CH3OH adsorbed on Ru(0001) precovered with 1.3 (Cp) per nm², 1.59 nm² cell by RPBE//rev-vdW-DF2 (remark: the same calculation in rev-vdW-DF2 missed its lab check on clean surfaces; the clean surface's cell may differ in width) -> change in E_ads with respect to the pristine surface (positive = less strongly bound) 0.15 eV